Simulation summary

Formula & Symmetry & Method & Result \\
\hline
Y4N2S2Se & C2/m & DSH+SOC & calculated lowest direct bandgap 2.849 eV \\
CdMgTe$_{2}$ & No. 115 & PET-MAD-S 1.6 (machine-learned potential) & mean atomic volume 34.4 Å3/atom \\
Li$_{4}$Rb$_{2}$KCsTe$_{4}$ & No. 107 & PET-OMAD-S (machine-learned potential) & mean atomic volume 31.5 Å3/atom \\
Al$_{3}$Ru$_{2}$Mg & No. 123 & PET-OMAD-S (machine-learned potential) & ΔE$_{f}$ -0.50 eV/atom \\